r2SCAN predicts that Mo5CrN6 (space group C2/m) has a crystal density of 8.614 g/cc, an average nearest-neighbor distance of 2.095 angstrom, an a of 5.585 angstrom, a b of 8.858 angstrom, a unit-cell parameter c of 5.019 angstrom and a β (conventional cell) of 107.0 °.
r2SCAN predicts that Sr2PtLi (space group R3m) has a crystal density of 4.780 g/cc, an average nearest-neighbor distance of 2.882 angstrom, an a of 4.404 angstrom, a unit-cell parameter c of 23.41 angstrom and an average distance from the Li site to its 3 nearest neighbors of 2.542 angstrom.
PBEsol predicts that Mn3Sn (space group P63/mmc) has a crystal density of 8.886 g/cc, an average nearest-neighbor distance of 2.494 angstrom, an a of 5.367 angstrom, a unit-cell parameter c of 4.248 angstrom and an average distance from the Sn site to its 12 nearest neighbors of 2.703 angstrom.
r2SCAN gives Ir4Cu3Al (space group I4/mmm) a crystal density of 15.70 g/cc, an average nearest-neighbor distance of 2.552 angstrom, an a of 4.184 angstrom, a unit-cell parameter c of 11.92 angstrom and an average distance from the Ir site to its 12 nearest neighbors of 2.698 angstrom.
r2SCAN predicts that Nb3Ta2Mo2 (space group R-3m) has a crystal density of 11.47 g/cc, an average nearest-neighbor distance of 2.742 angstrom, an a of 4.608 angstrom, a unit-cell parameter c of 19.67 angstrom and an average distance from the Ta site to its 14 nearest neighbors of 3.007 angstrom.
PBEsol gives MoS3 (molybdenum(VI) sulfide) (space group P-421m) a crystal density of 3.232 g/cc, an average nearest-neighbor distance of 2.211 angstrom, an a of 9.139 angstrom, a unit-cell parameter c of 4.727 angstrom and an average distance from the S site to its first coordination shell of 2.221 angstrom.
r2SCAN gives Ti3Ru2In3 (space group P-62m) a crystal density of 8.120 g/cc, an average nearest-neighbor distance of 2.733 angstrom, an a of 7.276 angstrom, a unit-cell parameter c of 3.079 angstrom and an average distance from the Ru site to its 11 nearest neighbors of 2.790 angstrom.
r2SCAN gives Cu2CdTiTe4 (space group I-42m) a crystal density of 5.715 g/cc, an average nearest-neighbor distance of 2.627 angstrom, an a of 6.163 angstrom, a unit-cell parameter c of 12.20 angstrom and an average distance from the Ti site to its 4 nearest neighbors of 2.637 angstrom.